| Formula | System | Method | Remark | Change in the same atom's Hf 4f binding energy on introducing the defect [eV] |
|---|---|---|---|---|
| amorphous SiO2 with a monoclinic HfO2(001) overlayer | Hf atom (bonded to 5 O at 1.92 to 2.18 Å; 3.6 Å from the defect's centre; 1.2 Å into the monoclinic HfO2 from the interface) at an O vacancy (charge +2; 3.4 Å into the monoclinic HfO2 from the interface) in a stack | HSE06 ΔSCF | atoms' shifts narrowly missed their lab check; one small model of the interface; atoms move off their sites; the defect has rebonded away from its first site; the frozen core made Hf's shifts 21% too large in test molecules | 1.25 |